Simulation summary

Calculations on Sr<sub>2</sub>YBiO<sub>2</sub>Te<sub>3</sub> (space group Cm, monoclinic) (+1.2% biaxial strain in the (001) plane) with hybrid DFT (HSE06) yield a calculated VBM–CBM gap of 2.48 eV.
Calculations on NbMo<sub>3</sub>Se<sub>7</sub>Te (space group P3m1, trigonal) (+2% biaxial strain in the (0001) plane) with HSE06+D3(BJ) yield a calculated VBM–CBM gap of 0.00 eV.
Calculations on Cu<sub>2</sub>C<sub>2</sub>N<sub>2</sub>SeO (space group P3m1, trigonal) with hybrid DFT (HSE06) yield a calculated VBM–CBM gap of 0.81 eV.
With HISS, we obtain for NiTlTe (space group C2/m, monoclinic) a calculated VBM–CBM gap of 0.00 eV.
Calculations on GePbC<sub>2</sub> (space group P3m1, trigonal) with r2SCAN+rVV10 yield a calculated VBM–CBM gap of 0.00 eV.
Calculations on TaVNi<sub>8</sub> (space group Pmmm, orthorhombic) with DFT (r2SCAN) yield a calculated VBM–CBM gap of 0.00 eV.
Calculations on AlSeF (space group P-1, triclinic) (on the lattice of AlTeF) with r2SCAN+D3(BJ) yield a calculated VBM–CBM gap of 3.30 eV.
With hybrid DFT (HSE06), we obtain for CaGe2O5 (space group P-1) (-2.25% biaxial strain in the (001) plane) a calculated VBM–CBM gap of 4.88 eV.
With DFT (r2SCAN), we obtain for Ni<sub>3</sub>AgIn<sub>5</sub> (space group I-4m2, tetragonal) (on the lattice of Au3AgIn5) a calculated VBM–CBM gap of 0.00 eV.
Calculations on Zn<sub>3</sub>PdGa<sub>3</sub>Sn<sub>2</sub> (space group P-62m, hexagonal) with AM05 yield a calculated VBM–CBM gap of 0.00 eV.
With DSH, we obtain for Sr<sub>5</sub>Bi<sub>2</sub>OSe (space group P4/mmm, tetragonal) a calculated VBM–CBM gap of 1.51 eV.
With DD-r2SCANH, we obtain for MgSnC<sub>2</sub>N<sub>4</sub> (space group R-3m, rhombohedral) a calculated VBM–CBM gap of 3.15 eV.